Simulation summary

| Compound | Symmetry | Functional | Remark | Electron band mass [m_0] |
|---|---|---|---|---|
| Pb2MgZn3S6 | Pm, no. 6 | PBEsol | doubtful | 0.55 |